Crystal, Space group, Case, Theory, Remark, Result
Mo(HCl)(NH)* on the Mo/N-terminated β-Mo2N(001) surface, -, -, r²SCAN+rVV10//rev-vdW-DF2, "the same calculation in rev-vdW-DF2 missed its lab check; some starts fell apart, so it may be short-lived", "formation energy (against Mo(s), HCl(g), NH3(g) and H2(g)) 0.51 eV"
cubic copper (Cu), No. 225, lattice vacancy (VCu), DFT-PBEsol, "the same calculation in r2SCAN missed its lab check on diffusion in compounds, but not in pure metals", formation energy 1.25 eV